Calculations on the reaction CH2C(O)CC(CH)O* → CH2C(O)CC(C)O* + H* on Mo(110) with r2SCAN+rVV10//rev-vdW-DF2 (remark: not checked against measurements) yield a reaction energy (each species adsorbed separately) of -0.43 eV.
Calculations on the reaction N2H4* → 2 NH2* on Ru(0001) precovered with 1.3 PhEt per nm² (1.59 nm² cell, PhEt: ethylbenzene) with RPBE//rev-vdW-DF2 (remark: not checked against measurements) yield a reaction energy (each species adsorbed separately) of -1.66 eV.